1. PtTe(101̄0) surface [P6₃/mmc], 11.0 Å thin film: PBEsol density of electronic states g(E) within roughly 0.2 eV on either side of the Fermi level 0.515 states/eV per atom
2. PtAg₃ [R3̄m]: WC density of electronic states g(E) within roughly 0.2 eV on either side of the Fermi level 0.338 states/eV per atom, ⟨vF⟩ 9.661 10⁵ m/s
3. Pt₄Ag(101) surface [I4/m], 9.9 Å thin film: HISS+SOC density of electronic states g(E) within roughly 0.2 eV on either side of the Fermi level 0.639 states/eV per atom
4. MgSc₂Sn₂(100) surface [P4/mbm], 7.4 Å thin film: LDA density of electronic states g(E) within roughly 0.2 eV on either side of the Fermi level 0.698 states/eV per atom
5. AgIn5Sb [I4mm], (100) surface, 8.2 Å film: LDA (remark: doubtful: the cells may differ in a second way, such as a distortion that only some of them made, so their differences needn't come from the stated change) density of electronic states g(E) within roughly 0.2 eV on either side of the Fermi level 0.488 states/eV per atom
6. Fe₄PtNi₃(112̄0) surface [R3m], 5.1 Å thin film: r2SCAN density of electronic states g(E) within roughly 0.2 eV on either side of the Fermi level 0.844 states/eV per atom, DOS spin polarization near EF -59.39 %
7. CoAg₃Zn₄ [P4/mmm]: HSE06 density of electronic states g(E) within roughly 0.2 eV on either side of the Fermi level 0.222 states/eV per atom
8. IrRh₂(001) surface [I4₁/amd], 5.7 Å thin film: HSE06 density of electronic states g(E) within roughly 0.2 eV on either side of the Fermi level 0.932 states/eV per atom
9. theta-Al2Cu [I4/mcm]: r2SCAN density of electronic states g(E) within roughly 0.2 eV on either side of the Fermi level 0.319 states/eV per atom
10. SrIrRh₂Ga₄(101̄0) surface [R3̄m], 6.1 Å thin film: r²SCAN+SOC density of electronic states g(E) within roughly 0.2 eV on either side of the Fermi level 0.549 states/eV per atom
11. Zr₂NiP₂(112̄0) surface [P6₃/mmc], 3.7 Å thin film: N12 density of electronic states g(E) within roughly 0.2 eV on either side of the Fermi level 0.817 states/eV per atom
12. BaPdCuSi(112̄0) surface [R3m], 4.2 Å thin film: r2SCAN density of electronic states g(E) within roughly 0.2 eV on either side of the Fermi level 0.619 states/eV per atom